DFT results

Formula & Symmetry & System & Functional & Remark & Result & experiment \\
\hline
Sn3MgO4 & Amm2 & - & PBE+D3(BJ) & - & length of lattice vector a 3.906 Å; unit-cell edge length b 7.547 Å; length of lattice vector c 9.402 Å; density 5.325 g/cm3; average nearest-neighbor distance 2.111 Å; shortest O–X distance (X in the first shell) 1.998 Å & - \\
Ni4N & Pm-3m & +0.5% biaxial strain in the (110) plane & PBEsol & - & magnetization M 0.28 μB/atom & - \\
rhombohedral NbSi$_{6}$C$_{7}$ & #160 & biaxial ε$_{∥}$ = +2%, (0001) plane & r2SCAN & - & volume per atom 11.3 Å³ per atom & - \\
rhombohedral GeS (germanium monosulfide) & #160 & biaxial ε$_{∥}$ = -0.75%, (0001) plane & GW (G0W0@PBE) & doubtful: the step to a band edge, which was taken from another method's bands, may not hold here & calculated E$_{g}$ 0.25 eV & unstrained GeS (Pnma): band gap 1.8 eV (300 K) \\
tetragonal NbN (niobium nitride) & #109 & - & PBE & - & density 8.113 g/cm3; average nearest-neighbor distance 2.224 Å; length of lattice vector a 2.911 Å; length of lattice vector c 10.33 Å; mean distance between the nitrogen site and the 6 closest atoms 2.239 Å & NbN (phase not stated): density 8470 kg/m³ \\
trigonal In$_{2}$YN$_{3}$ & #164 & - & PBE & without LO-TO splitting & highest phonon wavenumber at q = 0 (without LO–TO splitting) 546 cm-1 & - \\
cubic AuMn & #221 & - & PBEsol & not the ground state & volume per atom 15.9 Å³ per atom & - \\
orthorhombic Al$_{2}$Ga$_{3}$Sb$_{5}$ & #44 & - & r2SCAN & - & calculated direct band gap 0.934 eV & Al0.4Ga0.6Sb (alloy, F-43m): band gap 1.16 eV (300 K, cast ingot, p-type 8.6e17 to 2.8e18 cm-3, optical) \\